Calculated properties

DD-PBE0 on HSE06 geometries predicts that the (Al_Si + Be_Si) complex in 4H-SiC (4H polytype, charge -1, spin 1, on the hexagonal site of Si and the hexagonal site of Si, about C1 symmetry, nucleus: C with 2 Si at 1.84 to 1.85 Å, 1 Be at 1.85 Å and 1 Al at 2.00 Å, 3.2 Å from the atom with the most spin) (remark: the ground state is unsure) has a ¹³C Fermi contact term a of 19.5 MHz, a dipolar ¹³C hyperfine coupling constant T (A∥ = a_iso + 2T) of 16.4 MHz and a N↑ − N↓ in the atom's Voronoi cell of 0.397 electrons.
PBEsol on HSE06 geometries gives Si on C's site next to a vacancy of C in C in Fd-3m (charge -1, spin 1/2, about C2h symmetry, nucleus: C with 3 C at 1.51 to 1.54 Å and 1 Si at 1.98 Å, with the most spin, mean of 4 alike) a ¹³C Fermi contact term a of 52.5 MHz, a dipolar ¹³C hyperfine coupling constant T (A∥ = a_iso + 2T) of 16.0 MHz and a N↑ − N↓ in the atom's Voronoi cell of 0.141 electrons.
HSE06 gives C on O's site next to Zr on Hf's site in HfO2 in Pca21 (charge -1, spin 1/2, on the O site with 4 Hf at a mean 2.18 Å, about C1 symmetry, nucleus: C with 3 Hf at 2.13 to 2.22 Å and 1 Zr at 2.19 Å, part of the defect and with the most spin) (remark: this charge is never the stable one; the electron may be partly the host's own) a ¹³C Fermi contact term a of 29.5 MHz, a dipolar ¹³C hyperfine coupling constant T (A∥ = a_iso + 2T) of 58.5 MHz, a N↑ − N↓ in the atom's Voronoi cell of 0.669 electrons, a N_s↑ − N_s↓ in the atom's PAW sphere of 0.016 electrons and a p-orbital spin population in the atom's PAW sphere of 0.339 electrons.
HSE06 gives the (C_O + F_O) complex in baddeleyite (ZrO₂) (charge 0, spin 1/2, on the O site with 4 Zr at a mean 2.21 Å and the O site with 3 Zr at a mean 2.09 Å, about C1 symmetry, nucleus: C with 4 Zr at 2.20 to 2.27 Å, part of the defect and with the most spin) (remark: this charge is never the stable one) a ¹³C Fermi contact term a of 20.1 MHz, a dipolar ¹³C hyperfine coupling constant T (A∥ = a_iso + 2T) of 57.3 MHz, a N↑ − N↓ in the atom's Voronoi cell of 0.682 electrons, a N_s↑ − N_s↓ in the atom's PAW sphere of 0.014 electrons and a p-orbital spin population in the atom's PAW sphere of 0.334 electrons.